Simulation summary

According to r2SCAN, an O atom (bonded to 2 Ga and 1 Zn; 2.78 Å from the defect) at an O vacancy holding one H (charge +1; as H on metal; the missing O was bonded to 2 Ga and 1 Zn; nearest metals Ga at 1.8 Å, Zn at 2.0 Å, Ga at 2.8 Å, Zn at 3.2 Å and In at 3.3 Å) in amorphous InGaZnO4 (remark: not checked against measurements; a learned potential made the glass; without the cell's charged background, about 0.2 eV higher per unit of positive charge; with the core hole its sign may differ) has an initial-state ΔBE(O 1s) vs. the O mean in the defect-free film of 0.04 eV and a defect-induced initial-state shift in the O 1s binding energy of the same atom of -0.09 eV.